Task: estimate the DFT-PBEsol result for BeMg₃SeTeS₂ (Cm, monoclinic).
Answer: bulk modulus B_0 54 GPa